DFT results

According to LAK on r2SCAN geometries, an O atom (bonded to 2 Ga and 2 Zn; 3.25 Å from the defect) at interstitial H (charge -1; as a hydroxyl; nearest metals Ga at 2.3 Å, Ga at 2.4 Å, Ga at 2.7 Å, Zn at 2.7 Å and Zn at 2.7 Å) in InGaZnO4 with an amorphous structure (remark: such values missed their lab check; a learned potential made the glass; the structure isn't a minimum in HSE06; it may ionize in a larger cell; metals trap two of the electrons, and in HSE06 such forms are almost never as stable as charge +1; includes a lasting rearrangement of the glass) has a C_Q (e²qQ/h) of ¹⁷O of -3.12 MHz.